At the LDA level, Bi2Te3 in R-3m (+1.6% biaxial strain parallel to (0001), zero out-of-plane strain) shows an elastic strain energy of 5.225 meV atom⁻¹ and an avg. in-plane stress (+ = tension) of 1.518 GPa.

At the LDA level, t-LaVO4 (+1% (100) biaxial strain) shows an elastic strain energy of 2.814 meV atom⁻¹ and an avg. in-plane stress (+ = tension) of 3.020 GPa.

At the PET-OMat-S (machine-learned potential) level, SnGeSc2Sb2S8 in C222 (+4.5% biaxial strain parallel to (001), zero out-of-plane strain) shows an elastic strain energy of 32.23 meV atom⁻¹ and an avg. in-plane stress (+ = tension) of 4.497 GPa.

At the LDA level, Pb3SnSTe3 in P4/mmm (+1% biaxial strain in the (001) plane, other dimensions held) shows an elastic strain energy of 2.743 meV atom⁻¹ and an avg. in-plane stress (+ = tension) of 1.423 GPa.

At the EAM (force field) level, Fe3Ni2 in P4/mmm (+1.2% (001) biaxial strain) (remark: doubtful: it relaxed to a cell whose proportions differ from the given one's by over 8%) shows an elastic strain energy of 0.781 meV atom⁻¹ and an avg. in-plane stress (+ = tension) of 0.961 GPa.

According to LDA, In2AlP2As in Cm (+1% uniaxial strain along [010]) has an elastic strain energy of 0.723 meV atom⁻¹ and a tension-positive uniaxial stress of 0.953 GPa.

At the PET-OMat-S (machine-learned potential) level, NiAgCu4Al2 in R3m (-1.6% [11-20] uniaxial strain) shows an elastic strain energy of 0.306 meV atom⁻¹ and a tension-positive uniaxial stress of -0.297 GPa.

At the r2SCAN+D3(BJ) level, 2H-CuGaO2 in P63/mmc (+3% biaxial strain in the (0001) plane, other dimensions held) shows an elastic strain energy of 20.38 meV atom⁻¹ and an avg. in-plane stress (+ = tension) of 9.445 GPa.

At the PET-OMat-S (machine-learned potential) level, Ti5Nb2NiSi8 in Pm (+1% (001) biaxial strain) shows an elastic strain energy of 2.241 meV atom⁻¹ and an avg. in-plane stress (+ = tension) of 2.362 GPa.

According to PET-OMat-S (machine-learned potential), Lu3Mn3Ga2Si in P-6 (-3% biaxial strain in the (0001) plane, other dimensions held) has an elastic strain energy of 18.36 meV atom⁻¹ and an avg. in-plane stress (+ = tension) of -5.676 GPa.

According to PBE+D3(BJ), ordered InSe0.5S0.5 in P-6m2 (+1% (0001) biaxial strain) has an elastic strain energy of 1.072 meV atom⁻¹ and an avg. in-plane stress (+ = tension) of 0.803 GPa.

According to SevenNet-0 (machine-learned potential), FeCo3PdNi3 in P-4m2 (+1.2% [001] uniaxial strain) has an elastic strain energy of 0.455 meV atom⁻¹ and a tension-positive uniaxial stress of 1.092 GPa.

At the PBEsol level, ordered InP0.25As0.75 in R3m (+4.5% biaxial strain parallel to (0001), zero out-of-plane strain) shows an elastic strain energy of 43.11 meV atom⁻¹ and an avg. in-plane stress (+ = tension) of 5.049 GPa.

At the PET-OMat-S (machine-learned potential) level, GaAlAsSb in P3m1 (+1.6% (0001) biaxial strain) shows an elastic strain energy of 5.132 meV atom⁻¹ and an avg. in-plane stress (+ = tension) of 1.873 GPa.

According to PET-OMAD-S (machine-learned potential), bixbyite Y2O3 (-2% (001) biaxial strain) has an elastic strain energy of 8.047 meV atom⁻¹ and an avg. in-plane stress (+ = tension) of -4.440 GPa.

At the PET-OMAD-S (machine-learned potential) level, anti-NiAs-type NbN (-3% (11-20) biaxial strain) shows an elastic strain energy of 33.16 meV atom⁻¹ and an avg. in-plane stress (+ = tension) of -17.16 GPa.

At the PET-OMat-S (machine-learned potential) level, Fe3Ni5 in Pmm2 (+1% biaxial strain parallel to (001), zero out-of-plane strain) shows an elastic strain energy of 2.810 meV atom⁻¹ and an avg. in-plane stress (+ = tension) of 3.953 GPa.

According to rigid-ion Morse (force field), Ba2ZrTiO6 in Amm2 (+1% (001) biaxial strain) (remark: doubtful) has an elastic strain energy of 2.812 meV atom⁻¹ and an avg. in-plane stress (+ = tension) of 3.215 GPa.

According to SevenNet-l3i5 (machine-learned potential), BaCa2PAs in P4mm (+0.8% biaxial strain in the (100) plane) has an elastic strain energy of 0.699 meV atom⁻¹ and an avg. in-plane stress (+ = tension) of 0.376 GPa.

At the MACE-MPA-0 (machine-learned potential) level, ordered Si0.5Ge0.5 in Pmma (+2.4% (100) biaxial strain) shows an elastic strain energy of 12.00 meV atom⁻¹ and an avg. in-plane stress (+ = tension) of 3.534 GPa.

According to PET-OMat-S (machine-learned potential), Fe5Co4Pd in P4/m (-2.4% axial strain along [110] at fixed cross-section) has an elastic strain energy of 5.215 meV atom⁻¹ and a tension-positive uniaxial stress of -5.879 GPa.

According to SevenNet-l3i5 (machine-learned potential), TiHf2NbO8 in Cmm2 (shear strain of +1.5% between the [001] and [100] directions) has an elastic strain energy of 0.610 meV atom⁻¹ and a shearing stress of 1.068 GPa.

According to MACE-MPA-0 (machine-learned potential), BaSrTi2O6 in Cm (-1.6% biaxial strain in the (010) plane) has an elastic strain energy of 5.624 meV atom⁻¹ and an avg. in-plane stress (+ = tension) of -4.545 GPa.

At the revTPSS level, rhombohedral Ba2BiTaO6 (-1% (0001) biaxial strain) shows an elastic strain energy of 2.379 meV atom⁻¹ and an avg. in-plane stress (+ = tension) of -2.234 GPa.